Ta2Co2Ir3Rh (Fmmm, no. 69)
functional: HSE12
volume per atom: 13.6 A^3/atom

Zr6AlN (R-3, no. 148)
functional: MACE-MPA-0 (machine-learned potential)
volume per atom: 19.7 A^3/atom

Lu2B3C (Imm2, no. 44)
functional: r²SCAN
volume per atom: 10.4 A^3/atom

Sn3Se2 (I4/mmm, no. 139)
functional: r2SCAN+rVV10
remark: without LO-TO splitting
highest-frequency Γ mode without LO–TO splitting: 145 cm⁻¹

Ca3Ga2O6 (I4/mmm, no. 139)
functional: HSE
calculated energy band gap: 3.30 eV

Sr2Cr3As2O2 (I-4m2, no. 119), (001) plane strained biaxially by -3%, remaining dimensions unchanged
functional: r²SCAN
min. optical phonon freq. at Γ (imag. as negative): 46.24 cm⁻¹

In4GeP2S (I-42m, no. 121)
functional: r²SCAN
remark: doubtful
directional harmonic mean hole mass ⟨1/mh*⟩⁻¹: 0.196 mₑ

ordered InAs0.75Sb0.25 (P-4m2, no. 115)
functional: GFN1-xTB (tight binding)
volume per atom: 29.7 A^3/atom